Computed values

Q: What does GGA-PBEsol give for substitutional Ir on the Ru site in W2RuNi in P4/mmm, no. 123 (1 in 8)?
A: The electronic density of states near the Fermi level (within about 0.4 eV) is 0.593 states/eV per atom.

Q: What does HSE give for a neutral Al vacancy (next to 4 Al, 2 Ir and 8 Sc) in Sc4IrAl3 in Pmmm (32-atom cell)?
A: The electronic density of states near the Fermi level (within about 0.4 eV) is 0.307 states/eV per atom.

Q: What does LDA give for substitutional Ni (12-fold site) in A15 wolfram (1 in 32)?
A: The electronic density of states near the Fermi level (within about 0.4 eV) is 0.481 states/eV per atom.

Task: estimate the TM result for ZrNbAlC in P63mc, no. 186.
Answer: electronic density of states near the Fermi level (within about 0.4 eV) 0.355 states/eV per atom

Task: estimate the HSE result for Y3IrPdAgIn3 in P3, no. 143.
Answer: electronic density of states near the Fermi level (within about 0.4 eV) 0.410 states/eV per atom

Task: estimate the HSE12s result for substitutional Mn on the Mo site in Mo2GaC MAX phase (1 in 16).
Answer: electronic density of states near the Fermi level (within about 0.4 eV) 0.421 states/eV per atom, spin polarization ratio near the Fermi energy -5.46 %, net μ_spin per cell 3.427 μ_B and largest on-site spin moment 3.824 μ_B

Task: estimate the GGA-PBEsol result for a neutral Ni vacancy (site 1 of 2) in D022 MoNi3 in I4/mmm (36-atom cell).
Answer: electronic density of states near the Fermi level (within about 0.4 eV) 0.824 states/eV per atom

Task: estimate the HISS result for the neutral Ca vacancy (site 2 of 2) in CaPtAs in P-6m2, no. 187 (36-atom cell) (remark: doubtful).
Answer: electronic density of states near the Fermi level (within about 0.4 eV) 0.355 states/eV per atom

Q: What does HSE give for NiAs-type aluminum monophosphide in P63/mmc, no. 194?
A: The electronic density of states near the Fermi level (within about 0.4 eV) is 0.115 states/eV per atom.

Q: What does LDA give for Hf4IrAs in P4/mcc, no. 124?
A: The electronic density of states near the Fermi level (within about 0.4 eV) is 0.847 states/eV per atom.

Task: estimate the optB88-vdW result for substitutional Ga on the Au site in Au2In3Sb in P-4m2, no. 115 (1 in 8).
Answer: electronic density of states near the Fermi level (within about 0.4 eV) 0.381 states/eV per atom

Q: What does GGA-PBEsol give for PdAg5Sn2 in P3m1?
A: The electronic density of states near the Fermi level (within about 0.4 eV) is 0.338 states/eV per atom.

Task: estimate the r²SCAN result for Ge substituting for Al in gamma-TiAl in P4/mmm (1 in 16).
Answer: electronic density of states near the Fermi level (within about 0.4 eV) 0.783 states/eV per atom

Task: estimate the GGA-PBEsol result for Fe9ReGe8 in Cm (middle pair).
Answer: electronic density of states near the Fermi level (within about 0.4 eV) 0.831 states/eV per atom, spin polarization ratio near the Fermi energy -43.48 %, net μ_spin per cell 21.74 μ_B, largest on-site spin moment 1.537 μ_B and pair interaction energy E_int (negative values indicate attraction) -0.380 eV

Q: What does HISS give for a neutral Ge antisite on the In site (site 2 of 2) in In2SnGeTe4 in P2/m, no. 10 (32-atom cell)?
A: The electronic density of states near the Fermi level (within about 0.4 eV) is 0.307 states/eV per atom.

Q: What does GGA-PBEsol give for substitutional P on the S site in La3Bi2S in P-3m1, no. 164 (1 in 4)?
A: The electronic density of states near the Fermi level (within about 0.4 eV) is 0.353 states/eV per atom.